compound & symmetry & method & mean bond length between the Ti site and its 12 nearest neighbours [Å] \\
\hline
TiB3 & C2/m & r2SCAN meta-GGA & 2.330 \\